First-principles data

According to DFT-LDA, InAlGaN3 (Pmn21) (remark: doubtful: it includes the strain energy of another functional's geometry) has a formation energy referenced to the Pmn21 phases of InGa2N3 and InAl2N3 of -9.240 meV per atom.